Computed values

compound; case; functional; remark; result
m-ZrO2(010) with TiN(001) top and bottom electrodes and 5.5 additional O atoms per nm²; "N atom (bonded to 1 N at 1.34 Å and 3 Ti at 2.03 to 2.08 Å; 2.5 Å from the defect's centre; 0.4 Å into the electrode from the electrode's outer plane) at interstitial F (2.4 Å into the electrode from the electrode's outer plane) in a stack"; LAK ΔSCF on r2SCAN geometries; "atoms' shifts narrowly missed their lab check; one small model of the interface; includes a wider rearrangement of the stack; atoms move off their sites"; "N 1s XPS peak position in binding energy (EF = 0, calibrated to one measured peak) 397.60 eV; N 1s XPS peak shift on the binding-energy scale, measured from the mean position inside the defect-free electrode 0.49 eV"
pristine (10-10) facet of β-phase Si3N4; "surface N atom (bonded to 3 Si; 2.0 Å below the adsorbate-free surface's top heavy atom; N-Si 1.72 to 1.75 Å) beside reacted WF6 (split into F4W (on N) and 2 × F (on Si)), adsorbed at a surface density of 0.76 × 10¹⁴ per cm²"; HSE06 ΔSCF on r2SCAN+rVV10 geometries; "its lab check passed, but had no case like this; other products may be lower"; "N 1s core ionization energy (relative to the vacuum level of the surface with no adsorbate, calibrated using one experimental peak) 402.77 eV; XPS chemical shift of N 1s from the substrate component -0.81 eV"
pristine GaN(10-10); "surface N atom (bonded to 3 Ga, and to Ga of the adsorbate; level with the adsorbate-free surface's top heavy atom; one of 2 alike) beside reacted GaMe3 (split into CH3Ga (on Ga and N) and 2 × CH3 (on Ga)), adsorbed at a surface density of 1.01 × 10¹⁴ per cm²"; PBEsol ΔSCF on r2SCAN+rVV10 geometries; "its lab check passed, but had no case like this; other products may be lower"; "N 1s core ionization energy (relative to the vacuum level of the surface with no adsorbate, calibrated using one experimental peak) 402.01 eV; XPS chemical shift of N 1s from the substrate component -0.07 eV"
a-Al2O3 (7.2 OH/nm²); N atom (bonded to 2 C and Zr, and to Al of the surface) of intact adsorbed Zr(NEtMe)4, adsorbed at a surface density of 0.45 × 10¹⁴ per cm²; r2SCAN ΔSCF on r2SCAN+rVV10 geometries; "its lab check passed, but had no case like this; one small patch, and a learned potential made the glass; the surface is metastable, as it has a lower form; at best metastable, as a reacted form is lower; a bond of the surface opens"; N 1s core ionization energy (relative to the vacuum level of the surface with no adsorbate, calibrated using one experimental peak) 403.34 eV